First-principles data

calcium copper silicide (CaCuSi) in #194 was studied in isotropic Eliashberg theory in PBEsol, where its superconducting critical temperature T_c from the isotropic Eliashberg equations equals 0.8 K.